Calculated properties

compound & case & theory & remark & molecular adsorption energy (negative if bound) [eV] \\
\hline
α-cristobalite SiO2(101) with 4.9 single silanols per nm² & tricarbonyl(trimethylenemethane)ruthenium adsorbed, 1.63 nm² cell & HSE06-D3(BJ)//r²SCAN+rVV10 & not checked against measurements & -0.66 \\
clean Cu(111) surface & dichlorodimethylsilane adsorbed, supercell area of 0.88 nm² & r²SCAN+rVV10 & - & -0.55 \\
clean TiN (100) facet & Mo(CO)6 adsorbed on a full inhibitor layer of 1,3-dimethylimidazol-2-ylidene (bound by IMe → C5H7N2* + ½ H2; 3.4 per nm²), supercell area of 1.78 nm² & rev-vdW-DF2//r²SCAN+rVV10 & not checked against measurements; its electronic state is in doubt; the adsorbed precursor is ionized, so this holds only at about one per cell & -0.72 \\
amorphous HfO$_{2}$ surface with an OH density of 6.7 nm⁻² & tetrakis(dimethylamido)hafnium adsorbed on a full inhibitor layer of octylphosphonic acid (bound by OctPO3H2 + OH* → PC8H17O3* + H* + H2O; 5.0 per nm²), less one molecule per cell,, supercell area of 1.19 nm² & optB88-vdW//r²SCAN+rVV10 & not checked against measurements; one patch of a glass that a learned potential made; the reference layer relaxed to a lower form & -1.06 \\
W(110), with half a layer of O in threefold hollows (2×1) & HfCl4 adsorbed on a full inhibitor layer of butanethiol (bound by BuSH → C4H9S* + ½ H2; 5.3 per nm²), 1.70 nm² cell & r²SCAN+rVV10 & not checked against measurements & -0.41 \\
clean Ru(0001) surface & HfCl4 adsorbed on a full inhibitor layer of butylsilane (bound by SiH3(nBu) → SiC4H10* + H2; 6.3 per nm²), less one molecule per cell,, supercell area of 1.57 nm² & rev-vdW-DF2//r²SCAN+rVV10 & not checked against measurements; the reference layer relaxed to a lower form & -0.35 \\